Calculated properties

acetic acid adsorbed on a free monolayer of MoSe2, coverage 0.66 per nm², intact by RPBE-D3//r2SCAN+rVV10 (remark: not checked against measurements) → adsorption energy (negative if bound) -0.31 eV
zincblende BN, Si(B)–Vac(N) pair, charge 0, spin 1, about C3v symmetry, nucleus: N with 4 B at 1.54 to 1.57 Å, 2.8 Å from the atom with the most spin, mean of 6 alike by PBEsol on HSE06 geometries → isotropic ¹⁴N hyperfine coupling a 5.09 MHz, axial ¹⁴N hyperfine coupling b (A∥ = a + 2b) 1.19 MHz, net spin on the atom (in its Voronoi cell) 0.043 electrons